Computed values

| Crystal | Symmetry | Case | lab value | Functional | Remark | E_surf [J m-2] |
|---|---|---|---|---|---|---|
| Zr2SiGe | Pmn21 | (010) surface, 21.0 Å thick | - | DFT (PBEsol) | - | 2.29 |
| Al2O3 | Pbcn | (010) surface, 4.8 Å thick | Al2O3 (phase not stated): mean surface energy 0.905 J/m² (face) | PBE+D3(BJ) | doubtful: it includes the strain energy of another functional's geometry | 2.28 |
| vacancy-ordered double perovskite Cs2SnCl6 | - | (111) surface, 12.4 Å thick | - | PET-OMAD-S+D3(BJ) (machine-learned potential) | - | 0.20 |
| VO2(R) | - | (001) surface, 5.7 Å thick | - | DFT-LDA | doubtful: it includes the strain energy of another functional's geometry | 1.55 |
| In2GaAs2Sb | Imm2 | (100) surface, 6.5 Å thick | - | DFT (PBEsol) | - | 0.58 |
| ZnSnCTe | R3m | (11-20) surface, 7.6 Å thick | - | WC | - | 0.67 |
| CuBiOTe | P4/nmm | (100) surface, 8.1 Å thick | - | DFT-LDA | doubtful: it includes the strain energy of another functional's geometry | 0.48 |
| GaAlN2 | R3m | (11-20) surface, 4.7 Å thick | - | PET-OMat-S (machine-learned potential) | - | 2.06 |